{"compound": "wurtzite AlN", "space_group": "P63mc, hexagonal", "system": "scandium–gallium complex (Sc_{Al}–Ga_{Al})", "method": "PBE0", "remark": "at or just beyond a band edge in HSE06", "transition level above valence band (0/-1) [eV]": 6.11, "transition level below conduction band (0/-1) [eV]": 0.21}
{"compound": "cotunnite HfO2", "system": "oxygen vacancy, site 4c at 0.48 0.25 0.84", "method": "HSE06", "remark": "further charges may be stable", "transition level above valence band (+2/0) [eV]": 3.71, "transition level below conduction band (+2/0) [eV]": 1.27}
{"compound": "cubic ordered ZnSe0.75S0.25", "space_group": "P-43m, cubic", "system": "aluminum-on-zinc substitution", "method": "HSE06", "transition level above valence band (+1/0) [eV]": 2.56, "transition level below conduction band (+1/0) [eV]": 0.02}
{"compound": "beta-HgS", "system": "indium-on-mercury substitution", "method": "HSE06", "transition level above valence band (+1/0) [eV]": 0.39, "transition level below conduction band (+1/0) [eV]": 0.00}
{"compound": "monoclinic BaP3", "space_group": "C2/m, monoclinic", "system": "carbon-on-phosphorus substitution, site 4i at 0.41 0 0.02", "method": "HSE06", "transition level above valence band (+1/0) [eV]": 0.26, "transition level below conduction band (+1/0) [eV]": 0.91, "transition level above valence band (0/-1) [eV]": 0.81, "transition level below conduction band (0/-1) [eV]": 0.36}
{"compound": "trigonal Hf2(CN2)N2", "space_group": "P-3m1, trigonal", "system": "nitrogen vacancy, site 2d at 1/3 2/3 0.61", "method": "DD-RSH-CAM", "remark": "further charges may be stable", "transition level above valence band (-1/-3) [eV]": 3.74, "transition level below conduction band (-1/-3) [eV]": 0.25}
{"compound": "monoclinic Y2OS2", "space_group": "P21/c, monoclinic", "system": "hydrogen interstitial defect", "method": "DD-RSH-CAM", "transition level above valence band (+1/-1) [eV]": 2.30, "transition level below conduction band (+1/-1) [eV]": 1.74}
{"compound": "skutterudite Co2Ge3S3", "space_group": "R-3, rhombohedral", "system": "germanium vacancy, site 18f at 0.01 0.84 0.34", "method": "r2SCAN with HSE06 band edges", "remark": "further charges may be stable", "transition level above valence band (-1/-2) [eV]": 0.12, "transition level below conduction band (-1/-2) [eV]": 1.07, "transition level above valence band (-2/-3) [eV]": 1.09, "transition level below conduction band (-2/-3) [eV]": 0.10}
{"compound": "cubic CaTe2", "space_group": "Pa-3, cubic", "system": "hydrogen interstitial defect", "method": "HSE06", "remark": "further charges may be stable", "transition level above valence band (+1/-1) [eV]": 1.21, "transition level below conduction band (+1/-1) [eV]": 1.38}
{"compound": "orthorhombic Ba2MgBiSb", "space_group": "Cmc21, orthorhombic", "system": "magnesium vacancy", "method": "r2SCAN+rVV10 with HSE06 band edges", "transition level above valence band (-1/-2) [eV]": 0.35, "transition level below conduction band (-1/-2) [eV]": 0.84}
{"compound": "La2NBr2F", "space_group": "Ibam", "system": "O on F's site", "method": "HSE06", "remark": "further charges may be stable", "transition level above valence band (0/-1) [eV]": 0.56, "transition level below conduction band (0/-1) [eV]": 3.20}
{"compound": "BiPS4", "space_group": "Ibca", "system": "Bi vacancy, site 8e at 0 0.25 0.36", "method": "r2SCAN+rVV10 with HSE06 band edges", "remark": "further charges may be stable", "transition level above valence band (+3/+1) [eV]": 0.50, "transition level below conduction band (+3/+1) [eV]": 1.79, "transition level above valence band (+1/-3) [eV]": 1.12, "transition level below conduction band (+1/-3) [eV]": 1.17}